Computed values

Mg3Zn2O5 (space group C2/m) | GGA-PBE (remark: doubtful) | hole effective mass (harmonic mean over directions) 0.969 m_e